Calculated properties

Calculations on gaseous Ru(dmae)2 (name: bis(2-dimethylaminoethoxo)ruthenium) with ωB97X-D3(BJ) (remark: a ground state's spin is unsure) yield a Ru-O distance (center to ligand) of 1.973 Å, a Ru-N distance (center to ligand) of 2.126 Å, a N-Ru-N angle of 179 degrees, a smallest N-Ru-O angle of 84 degrees, a largest N-Ru-O angle of 96 degrees and a O-Ru-O angle of 176 degrees.

Calculations on the reaction HCOOH* → HCO* + OH* on Ru(0001) precovered with 1.3 PhEt per nm² (1.59 nm² cell, PhEt: ethylbenzene) with optB88-vdW//rev-vdW-DF2 (remark: the same calculation in rev-vdW-DF2 missed its lab check on clean surfaces' barriers; an adsorbed state may be short-lived) yield a reverse activation barrier from the separately adsorbed products of 0.84 eV.

Calculations on zinc-blende GeSi in F-43m (ordered model) with PBEsol (partly with r2SCAN force constants) + Boltzmann transport (3- and 4-phonon scattering) (remark: not checked against measurements; the real, disordered material conducts heat much less well) yield a lattice thermal conductivity at 300 K (isotopically pure) of 148 W/(m K).

Calculations on substitutional Li on the Ta site in amorphous Ta4N5 (mean over sites) with PBEsol on r2SCAN geometries (remark: not checked against measurements; a learned potential made the glass; only 2 sites gave a value; sites were chosen for an easy hop of the host's atom) yield a binding energy to a neighbouring Ta vacancy (positive if they attract) of -0.60 eV.

With HSE06, we obtain for Cu on Hf's site in monoclinic HfO2 in P21/c (net spin 2 μB at charge -1 and 1 μB at charge -2, in a metastable form at charge -2) (remark: the spin is unsure) a mass-weighted displacement ΔQ between the charge states (-1/-2) of 2.04 amu^½ Å and a largest displacement of an atom between the charge states (-1/-2) of 0.16 Å.

With RPBE//rev-vdW-DF2, we obtain for the dissociation of adsorbed CH2CC into adsorbed CHCC and H on Co(0001) an activation barrier from the adsorbed reactant of 1.00 eV.

Calculations on an O atom (neighbours Zn at 2.01 Å (which has 4 O), In at 2.13 Å (5 O), In at 2.15 Å (5 O), Zn at 2.16 Å (4 O); 2.31 Å from the defect) at an O vacancy (charge +2; the missing O was bonded to 2 In, 1 Ga and 1 Zn; nearest metals In at 2.3 Å, In at 2.3 Å, Zn at 2.5 Å, Ga at 2.9 Å and In at 3.3 Å) in amorphous mixed oxide of indium, gallium and zinc in the atomic proportions 5:1:3 with r2SCAN with a full core hole (remark: such values missed their lab check; a learned potential made the glass; the structure isn't a minimum in HSE06; includes a lasting rearrangement of the glass) yield a shift of the onset of the O K-edge absorption (relative to the same atom without the defect) of -0.90 eV and a shift of the centroid of the O K-edge absorption (relative to the same atom without the defect) of 0.34 eV.

Calculations on the reaction [C6H6N]* + Ru(tmm)(CO)3 → [C6H6N]Ru(tmm)(CO)2* + CO (Ru(tmm)(CO)3 = tricarbonyl(trimethylenemethane)ruthenium) at a full inhibitor layer of aniline (bound by aniline + OH* → C6H6N* + H2O; 3.9 per nm²) on amorphous Ta2O5 with 4.7 OH per 100 Å² of surface (1.27 nm² cell, gas at 10 Pa) with transition-state theory on optB88-vdW//r2SCAN+rVV10 (remark: not checked against measurements; one patch of a glass that a learned potential made; the slab has a lower form; with estimated vibrations) yield a log10 of the net rate per site in s⁻¹, ignoring competing reactions (150 °C) of -22.1, a log10 of the net rate per site in s⁻¹, ignoring competing reactions (250 °C) of -18.0 and a log10 of the net rate per site in s⁻¹, ignoring competing reactions (350 °C) of -15.2.